Calculated properties

| Compound | Space group | Case | Theory | Remark | Result |
|---|---|---|---|---|---|
| wurtzite aluminum nitride | P6<sub>3</sub>mc, no. 186 | complex formed by a Mg-on-Al substitution and a Zr-on-Al substitution, charge +1, spin 1/2, about Cs symmetry, nucleus: Al with 4 N at 1.87 to 1.91 Å, 1.91 Å from the atom with the most spin, mean of 2 alike | PBEsol on HSE06 geometries | the isotropic part lacks core polarization | ²⁷Al Fermi contact coupling A<sub>iso</sub> -16.0 MHz; b(²⁷Al) = (A<sub>∥</sub> − A<sub>iso</sub>)/2 0.51 MHz |
| amorphous indium-zinc oxide (1:1 In:Zn) | - | O atom (bonded to 2 In and 2 Zn; 3.66 Å from the defect) at an O vacancy with one H 2.3 Å away (charge -1; as H on metal; the missing O was bonded to 1 In and 3 Zn; the metals nearest to the vacant site are In at 1.9 Å, Zn at 2.0 Å, Zn at 2.2 Å, Zn at 2.2 Å and In at 3.0 Å) | r2SCAN | such values missed their lab check; a learned potential made the glass; it may ionize in a larger cell; metals trap two of the electrons, and in HSE06 such forms are almost never as stable as charge +1 | NQCC C_Q for ¹⁷O 2.26 MHz; electric field gradient asymmetry parameter 0.64 |
| β-Si3N4(0001) with 6.0 NH2 and 6.0 NH per nm², then modified (NH2 replaced by F: 0.7 per nm²) | - | recoil ejection of SiF from the surface, single trajectory, recoil energy 21.81 eV, whole SiF group kicked along the outward surface normal, 3 Si–N bonds to the surface, group's Si atom 2.32 Å below the topmost atom, 1.50 nm² cell, 0 K | r2SCAN molecular dynamics | - | SiF kinetic energy perpendicular to the surface at 62.81 fs 2.24 eV; SiF kinetic energy perpendicular to the surface at 82.31 fs 0.98 eV; SiF kinetic energy perpendicular to the surface at 110.78 fs 0.57 eV; SiF kinetic energy perpendicular to the surface at 145.65 fs 0.48 eV |
| ordered Hf<sub>0.5</sub>Zr<sub>0.5</sub>O<sub>2</sub> | Pc, no. 7 | complex formed by a Sr-on-Hf substitution and H at an interstitial site, ordered alloy, lowest-energy configuration for each charge state | HSE06 | not checked against measurements | lowest principal elastic dipole moment at charge -3 and E<sub>F</sub> = E<sub>v</sub> (positive sign: defect expands the lattice) 13.0 eV; elastic dipole tensor, middle principal component, q = -3, E<sub>F</sub> at VBM, positive if the defect expands the lattice 22.1 eV; largest principal elastic dipole component, q = -3, Fermi level referenced to and set at the VBM (positive sign for lattice dilation) 35.2 eV |